Calculated properties

| Compound | Symmetry | Method | Cell volume per atom [Å3/atom] |
|---|---|---|---|
| orthorhombic BaLaIr₂Ge₆ | Amm2 | LDA | 19.7 |